Computed values

amorphous InGaZnO4 (cooled at 3 K/ps), O atom (bonded to 1 Ga and 2 Zn; 3.83 Å from the defect) at an O vacancy holding two H (charge +2; as one H on metal and a hydroxyl; the missing O was bonded to 3 Ga; nearest metals Ga at 1.6 Å, Ga at 2.1 Å, Ga at 2.7 Å, Ga at 2.9 Å and In at 3.4 Å) | HSE06 on r²SCAN geometries (remark: such values missed their lab check; a learned potential made the glass; includes a lasting rearrangement of the glass; the sign means little, as η is near 1) | ¹⁷O quadrupole coupling C_Q (eQV_zz/h): -4.57 MHz